DFT results

monoclinic AlB₂AsPSb (Cm, no. 8) was studied in DFT (PBEsol), where its shear modulus (Hill average) equals 70.37 GPa, its Young's modulus (Hill average) equals 171.3 GPa, its highest zone-centre vibration of the computed cell equals 687.9 cm⁻¹, its energy of mixing from AlB2P2Sb and AlB2As2Sb in the P3m1 structure equals 0.543 meV/atom, its Poisson's ratio (Hill average) equals 0.217 and its Vickers hardness (empirical estimate) equals 10.62 GPa.